Simulation summary

At the PBE0-D3(BJ)/SMD//B3LYP-D4 level, Si-N bond scission by aqueous H3PO4 in Si(OH)3-NHSiF3 (a model cluster for Si3N4) (3 additional explicit water molecules, 1 M etchant, associative mechanism) (remark: this method missed its lab check; ωB97M-V's Si-N barriers are far below those from measured etch rates) shows a Gibbs energy barrier at 25 °C (largest rise from the reactants or any minimum reached first) of 61.7 kJ/mol and a log10 of the Eyring rate per bond in s⁻¹ (25 °C, 1 mol/L of etchant) of 2.0.

At the ωB97M-V/SMD//B3LYP-D4 level, the reaction of the F⁻ anion with the silicon nitride model compound Si(OH)3-N(SiH3)2 to break the Si–N bond under aqueous conditions (3 additional explicit water molecules, 1 M etchant, associative mechanism) (remark: this method missed its lab check; ωB97M-V's Si-N barriers are far below those from measured etch rates) shows a Gibbs energy barrier at 25 °C (largest rise from the reactants or any minimum reached first) of 80.1 kJ/mol, a log10 of the Eyring rate per bond in s⁻¹ (25 °C, 1 mol/L of etchant) of -1.2 and a log10 of the second-order Eyring rate constant per bond in L mol⁻¹ s⁻¹ (25 °C, dilute limit) of -1.2.

At the ωB97M-V/SMD//B3LYP-D4 level, the aqueous cleavage of the Ge-O bond of Ge(OH)F2-OGe(OH)3 (a cluster model of GeO2) by acid hydrolysis with H3O⁺ (3 further explicit waters, etchant at 1 mol/L, associative path) (remark: this method missed its lab check; probably too high, as the hydronium must stay beside the bond) shows a Gibbs energy barrier at 25 °C (largest rise from the reactants or any minimum reached first) of 52.4 kJ/mol, a log10 of the Eyring rate per bond in s⁻¹ (25 °C, 1 mol/L of etchant) of 3.6 and a log10 of the second-order Eyring rate constant per bond in L mol⁻¹ s⁻¹ (25 °C, dilute limit) of 3.6.

At the LC-ωPBE-D3(BJ)/SMD//B3LYP-D4 level, Si–H oxidation in SiH(GeH3)2–H (SiGe cluster model) by H2O2(aq) (3 additional H2O treated explicitly, etchant at 1 mol dm⁻³, oxidation in one elementary step as an alternative to the lowest route found) (remark: this method missed its lab check; a closed shell was kept, though an open one is lower) shows a Gibbs energy barrier at 25 °C (largest rise from the reactants or any minimum reached first) of 208.3 kJ/mol.